Simulation summary

RbSO2H (#12) was studied in r2SCAN meta-GGA, where its lattice parameter a equals 10.31 Å, its unit-cell edge length b equals 5.940 Å and its c-axis lattice parameter equals 11.88 Å.
K4MnBr6 (R-3c) was studied in r2SCAN meta-GGA, where its lattice parameter a equals 12.65 Å and its c-axis lattice parameter equals 15.61 Å. In experiments on it, a = 12.68, c = 15.53 Å (K4CdCl6 type, X-ray powder diffraction).
Within r2SCAN meta-GGA, ScPdCuSn intermetallic (#216) is found to have a lattice parameter a of 6.464 Å.
Zr-site Hf (next to 12 Zn and 4 Zr) in ScZr3Zn8 intermetallic (#156) (sublattice concentration 1/9) was studied in r2SCAN meta-GGA, where its lattice parameter a equals 5.223 Å, its c-axis lattice parameter equals 8.352 Å, its doped-site bond distance d_avg, averaged over the 16 nearest neighbours equals 3.062 Å and its ΔV_atom/V_atom equals -0.211 %.
C-site Ni in CuBC4N4 (#215) (sublattice concentration 1/16) was studied in HSE06 hybrid DFT, where its lattice parameter a equals 5.445 Å, its mean shortest interatomic distance from the doping site equals 1.617 Å and its ΔV_atom/V_atom equals 0.234 %.
Within r2SCAN meta-GGA, GaBNP (#156) is found to have a lattice parameter a of 3.188 Å and a c-axis lattice parameter of 5.357 Å.
Sr-site Hf (next to 3 Au and 4 Cu) in Sr2AuCu intermetallic (#11) (sublattice concentration 1/16) was studied in r2SCAN meta-GGA, where its lattice parameter a equals 6.107 Å, its unit-cell edge length b equals 4.521 Å, its c-axis lattice parameter equals 8.642 Å, its doped-site bond distance d_avg, averaged over the 7 nearest neighbours equals 2.919 Å and its ΔV_atom/V_atom equals -3.271 %.
Within r2SCAN meta-GGA, Sc-site Al (site 3 of 3) in scandium indium nitride (Sc5InN6) (#10) (sublattice concentration 1/10) is found to have a lattice parameter a of 5.528 Å, a unit-cell edge length b of 3.195 Å, a c-axis lattice parameter of 7.766 Å, a doped-site bond distance d_avg, averaged over the 6 nearest neighbours of 2.174 Å and a ΔV_atom/V_atom of -2.090 %.
Ba-site Sr (14-fold site) in barium magnesium silicide (Ba2Mg3Si4) (#2) (sublattice concentration 1/8) was studied in r2SCAN meta-GGA, where its lattice parameter a equals 4.618 Å, its unit-cell edge length b equals 6.455 Å, its c-axis lattice parameter equals 15.64 Å, its doped-site bond distance d_avg, averaged over the 14 nearest neighbours equals 3.515 Å and its ΔV_atom/V_atom equals -0.789 %.
hafnium titanium oxide (Hf2TiO6) (#136) was studied in r2SCAN meta-GGA, where its lattice parameter a equals 4.756 Å and its c-axis lattice parameter equals 9.400 Å.
tantalum tungsten nitride (TaW3N4) (#25) was studied in r2SCAN meta-GGA, where its lattice parameter a equals 2.873 Å, its unit-cell edge length b equals 2.884 Å and its c-axis lattice parameter equals 9.963 Å.
Within r2SCAN meta-GGA, Ga2Al2PAs3 (#42) is found to have a lattice parameter a of 7.951 Å, a unit-cell edge length b of 7.956 Å and a c-axis lattice parameter of 11.22 Å.